According to PBEsol, WCu5 [P6322, No. 182] has a volume of 12.2 A^3/atom. At the HSE06@PBE level, CuPt-ordered GaAlAs2 [R3m] shows a theoretical E_gap of 1.61 eV. At the r2SCAN level, the O_N defect (site 6 of 6) in Hf2ZrTa3N6 [P3m1, No. 156] (1 in every 24 substituted) shows an electronic DOS in a window of about ±0.4 eV centered on the Fermi energy of 0.290 states/eV per atom. At the PBE level, the TiHfCN (110) surface [P4/mmm, No. 123] (4.4 Å thick film) shows an average nearest-neighbor distance of 2.136 Å, a separation of the film's two opposite outermost atomic planes of 2.376 Å and a separation of the closest pair of atoms of 2.131 Å.